Computed values

With DFT (LDA), we obtain for the PtRhGe (110) surface in F-43m (slab thickness = 8.1 Å) a density of states within about 0.2 eV of the Fermi energy of 0.513 states/eV per atom. Calculations on the WTiN (110) surface in I4$_1$md (slab thickness = 8.9 Å) with r2SCAN+SOC yield a density of states within about 0.2 eV of the Fermi energy of 0.715 states/eV per atom. With WC, we obtain for the ZnPt$_2$Rh (100) surface in I4/mmm (slab thickness = 3.8 Å) a density of states within about 0.2 eV of the Fermi energy of 1.293 states/eV per atom and a maximum local spin moment of 0.000 Bohr magnetons. With HISS, we obtain for the Ti$_2$Ge (101) surface in I4/mcm (slab thickness = 11.7 Å) a density of states within about 0.2 eV of the Fermi energy of 0.343 states/eV per atom. Calculations on the CoLa$_4$Cl$_5$ (100) surface in C2/m (slab thickness = 16.0 Å) with DFT-PBEsol yield a density of states within about 0.2 eV of the Fermi energy of 0.447 states/eV per atom. With MS0, we obtain for a sheet of Pt$_2$VS$_4$Te$_2$ in C2/m (number of layers: 1) (remark: doubtful) a density of states within about 0.2 eV of the Fermi energy of 0.131 states/eV per atom, a spin polarization ratio near the Fermi energy of 68.89 % and a maximum local spin moment of 1.393 Bohr magnetons. Calculations on a (110) film of ZnTi$_2$Zr$_3$ (ca. 9 Å thick) with vdW-DF3-opt1 yield a density of states within about 0.2 eV of the Fermi energy of 1.468 states/eV per atom. With DFT-HSE06, we obtain for the BiSrAs (001) surface in Cmcm (slab thickness = 8.7 Å) (remark: doubtful: the cells may differ in a second way, such as a distortion that only some of them made, so their differences needn't come from the stated change) a density of states within about 0.2 eV of the Fermi energy of 0.281 states/eV per atom.